{"formula": "PrAu2Al2", "sg": "P4/nmm", "xc": "r²SCAN", "V/N [Å³ per atom]": 20.4}
{"formula": "Ca2Mg2PtAs3", "sg": "P63/mmc", "xc": "r²SCAN", "magnetic moment per atom [μB per atom]": 0.00}
{"formula": "HfTiZn₃Ga₂Ge", "sg": "Pmmm, No. 47", "xc": "r²SCAN", "magnetic moment per atom [μB per atom]": 0.00}
{"formula": "francium oxide", "sg": "R3̄m, No. 166", "xc": "G0W0@r²SCAN", "computed G₀W₀ quasiparticle band gap [eV]": 1.75}
{"formula": "cupric oxide", "sg": "P1̄, No. 2", "xc": "r²SCAN+U+rVV10", "formation energy per atom [eV per atom]": -0.74, "measured": "CuO (tenorite, C2/c): formation enthalpy -37.6 kcal/mol, or -0.815 eV/atom (298 K)"}
{"formula": "MgCd₄O₅", "sg": "R3̄m, No. 166", "xc": "r²SCAN+rVV10", "calculated density [g/cm3]": 7.56, "energy above the convex hull of competing phases [meV/atom]": 39, "atomisation energy per atom [eV per atom]": 3.75}
{"formula": "KLa₃In₂Te₃", "sg": "P3m1, No. 156", "xc": "r²SCAN+rVV10", "V/N [Å³ per atom]": 34.4}
{"formula": "AlB2-type lutetium diboride(112̄2) surface", "sg": "P6/mmm, No. 191", "xc": "r²SCAN", "WF [eV]": 3.39}